DFT results

Al4Sb3As (P-43m), iron-on-aluminum substitution, an ordered alloy by HSE -> nearest-neighbour Fe–As distance, charge state 0 2.48 Å, iron displacement from the lattice site in the 0 charge state 0.08 Å, nearest-neighbour Fe–As distance, charge state -1 2.49 Å, iron displacement from the lattice site in the -1 charge state 0.10 Å